Simulation summary

one-shot HSE06 on r2SCAN+rVV10 orbitals and geometries run on substrate-free Hf0.5Zr0.5O2 film 6 cation layers thick, cut parallel to the (111) plane of the monoclinic P21/c crystal, Hf and Zr in alternate planes, bare, doped with 1 Ti for Hf per 49 Å² cell, dopants in the second cation layer (remark: not checked against measurements) finished: solution energy (taking up rutile TiO2 and giving off monoclinic HfO2) = 0.199 eV per Ti